First-principles data

According to r2SCAN, MnGa2Al6 (space group P-62m) (-1% [0001] uniaxial strain) has a volume per atom of 15 Å³/atom.
At the HSE06 level, Ag2SnSe2Te (space group Cmc21) (at 1.5 GPa) shows a longest center-to-vertex distance in the Ag coordination polyhedron of 2.799 Å and a (V − V0)/V0 of -3.297 %.